Simulation summary

DD-PBE0 predicts that substitutional Cl at the O site in a-InGaZnO with In:Ga:Zn = 4:2:3 (site-averaged value) (remark: a learned potential made the glass; not checked against measurements; a lower hop is often missed; one hop doesn't show how mobile it is) has a smallest single-hop migration energy barrier for Cl at charge +1 of 1.55 eV. DFT-HSE06 gives interstitial oxygen in amorphous gallium zinc oxide (Ga:Zn = 1:2) (site-averaged value) (remark: a learned potential made the glass; not checked against measurements; it may sooner change its charge at most sites; a lower hop is often missed) a lowest single-hop barrier (charge 0, the O-O bond passes to another pair of O) of 1.51 eV.